Calculated properties

Task: estimate the r²SCAN result for CaPu4O12 [C2/m].
Answer: electron density of states mass 9.3 m_e, effective density of conduction states at 300 K 7.2e+20 per cm³, distance to the next conduction band of its spin 0.11 eV, hole mass 6.6 m_e, hole density of states mass 7.5 m_e and effective density of valence states at 300 K 5.1e+20 per cm³

Task: estimate the r2SCAN+rVV10 result for triclinic C14H14N2NiO5S2 [P-1].
Answer: electron density of states mass 12 m_e, effective density of conduction states at 300 K 9.9e+20 per cm³, distance to the next conduction band of its spin 0.02 eV, hole density of states mass 15 m_e, effective density of valence states at 300 K 1.4e+21 per cm³ and distance to the next valence band of its spin 0.28 eV

Q: What does r²SCAN give for monoclinic lead titanium oxide (PbTi3O7) [P2_1/m]?
A: The electron density of states mass is 6.9 m_e, the effective density of conduction states at 300 K is 4.5e+20 per cm³, the distance to the next conduction band is 0.00 eV, the hole mass is 1.8 m_e, the hole density of states mass is 4.6 m_e and the effective density of valence states at 300 K is 2.4e+20 per cm³.

Task: estimate the r2SCAN+rVV10 result for monoclinic calcium yttrium silver selenide (Ca2YAgSe4) [P2/m].
Answer: electron density of states mass 0.93 m_e, effective density of conduction states at 300 K 2.2e+19 per cm³, distance to the next conduction band 1.47 eV, hole mass 0.68 m_e, hole density of states mass 1.1 m_e and effective density of valence states at 300 K 2.7e+19 per cm³